[r²SCAN] Be2Cl6GaNa [C2/c]: effective hole mass 7° away from the [101] direction = 5.7 m0, hole effective mass at 22° from the c axis = 8.7 m0, mh* along b = 11 m0
[r²SCAN] Na2Al2O(BO3)2 [Cc]: hole effective mass at 22 degrees from the crystallographic a direction = 8.1 m0, mh* along b = 12 m0, effective hole mass 5° away from the [101] direction = 14 m0
[r2SCAN+rVV10] C13H13ClCuN2O2 [P-1]: hole effective mass at 3 degrees from the crystallographic a direction = 20 m0
[r²SCAN] Rb2HAsO4·2H2O [P2_1/c]: effective mass of holes at 3° to the bc-plane normal = 20 m0
[r²SCAN] As2Fr3LaO8 [P-3m1]: mh (∥ ab) = 11 m0, hole effective mass along the c axis = 26 m0
[r2SCAN+rVV10] C16H11Cl2NO4 [P-1]: mh* (∥ a) = 4.1 m0
[r2SCAN+rVV10] Al2P3Rb3 [P2_1/m]: mh* along b = 0.88 m0, hole effective mass along the c axis = 1.3 m0
[r2SCAN+U] O10SrV4 [Cm]: mh* along b = 2.4 m0, mh* (∥ a) = 13 m0
[r2SCAN+rVV10] AsNSr3 [P2_1/m]: mh* along b = 0.53 m0, effective hole mass 2° away from the [101] direction = 14 m0, effective hole mass 6° away from the [10−1] direction = 41 m0
[r2SCAN+rVV10] Ra3S6Sc2 [I4/mmm]: mh (∥ ab) = 0.48 m0
[r2SCAN+rVV10] Br3PbRb [Pnma]: mh* along b = 1.4 m0, hole effective mass along the c axis = 2.1 m0, mh* (∥ a) = 2.5 m0
[r²SCAN] Ag2IO6Y [R-3]: mh (∥ ab) = 3.0 m0, hole effective mass along the c axis = 4.9 m0
[r²SCAN] Mg3Mo2O11Se [P-1]: hole effective mass at 3 degrees from the crystallographic a direction = 10 m0, effective hole mass 3° away from the [01−1] direction = 29 m0
[r2SCAN+rVV10] Ag2AsBa2P [P-6m2]: mh (∥ ab) = 0.15 m0, hole effective mass along the c axis = 0.95 m0
[r²SCAN] monoclinic Al2O8Si2Sr [C2/c]: hole effective mass at 29 degrees from the crystallographic a direction = 6.7 m0, valence-band hole effective mass at an angle of 29° to the reciprocal axis c* = 21 m0, mh* along b = 26 m0
[r²SCAN] P14SrZn [Pnma]: mh* along b = 1.4 m0, hole effective mass along the c axis = 2.5 m0, mh* (∥ a) = 3.5 m0
[r2SCAN+rVV10] CmBr2F [R3m]: mh (∥ ab) = 2.9 m0, hole effective mass along the c axis = 0.50 m0
[r²SCAN] Sb2O3 [Pccn]: mh* along b = 0.94 m0, mh* (∥ a) = 1.4 m0, hole effective mass along the c axis = 1.6 m0
[r²SCAN] ClNa2O2 [C2/m]: mh* along b = 2.4 m0, mh* (∥ a) = 2.4 m0
[r²SCAN] NaLa5S8 [I-4]: mh (∥ ab) = 1.0 m0, hole effective mass along the c axis = 5.3 m0
[r²SCAN] FeH6LiNa3 [R-3m]: mh (∥ ab) = 14 m0, hole effective mass along the c axis = 23 m0
[r2SCAN+rVV10] C4H11NO2 [P2_1/c]: hole effective mass at 16° from the c axis = 1.2 m0, mh* along b = 2.5 m0, effective mass of holes at 16° to the bc-plane normal = 2.6 m0
[r2SCAN+rVV10] CsPdS3U [Cmcm]: mh* (∥ a) = 1.0 m0, hole effective mass along the c axis = 3.5 m0, mh* along b = 10 m0
[r2SCAN+rVV10] Ga2S3 [I4_1md]: mh (∥ ab) = 0.81 m0, hole effective mass along the c axis = 3.3 m0